DFT results

r²SCAN run on Co6CaP4 in P-6m2 finished: modulus of rigidity (G) = 106 GPa, elastic modulus = 269 GPa, lateral contraction ratio ν = 0.26, calculated density = 6.72 g/cm³, bulk modulus = 190 GPa, elastic anisotropy (universal index) = 0.08
r²SCAN run on Cu3PdMg4 in P4/mmm finished: volume-normalized absorption cross section of a small nanosphere in water (400–700 nm) = 19 μm²/μm³, volume-normalized absorption cross section of a small nanosphere in water (700–1350 nm) = 2.2 μm²/μm³
r²SCAN run on Pd2Ni2Fe3 in Cmmm finished: on-site magnetic moment m_Ni = 0.83 Bohr magnetons, on-site magnetic moment m_Pd = 0.35 Bohr magnetons
r²SCAN run on CrMn2Ni in P4/mmm finished: reflectance at 450 nm = 46 %, reflectance at 550 nm = 43 %, reflectance at 633 nm = 45 %, reflectance at 650 nm = 46 %
r2SCAN+rVV10 run on LuTeBr in Pmmn finished: V/N = 32.9 Å³/atom
r2SCAN+rVV10 run on MnBi3Se6 in R3 finished: DOS(EF) (with SOC) = 0.32 per eV per atom
r²SCAN run on TiAgCsO3 in C2/c finished: average Bader charge of Cs = 0.85 e, average Bader charge of Ag = 0.56 e, average Bader charge of Ti = 2.23 e, average Bader charge of O = -1.21 e
r2SCAN+rVV10 run on LuH2Br in R-3m finished: calculated band gap = 1.80 eV
r²SCAN run on ZnBaOSe in Cmcm finished: average Bader charge of Ba = 1.51 e, average Bader charge of Zn = 0.99 e, average Bader charge of O = -1.39 e, average Bader charge of Se = -1.12 e
r²SCAN run on Be5Rh3 in Cmmm finished: average Bader charge of Rh = -2.51 e, average Bader charge of Be = 1.51 e
r2SCAN+U run on NiNaP3O9 in R3 finished: average atomic basin volume of sodium from Bader analysis = 10.3 Å3, average atomic basin volume of nickel from Bader analysis = 8.7 Å3, average atomic basin volume of phosphorus from Bader analysis = 2.9 Å3, average atomic basin volume of oxygen from Bader analysis = 16.5 Å3
r²SCAN run on Rb3ScO3 in C2/m finished: electron m* at 12° relative to [101] = 0.48 mₑ, electron m* at 16° relative to [10−1] = 0.51 mₑ, me* along b = 0.57 mₑ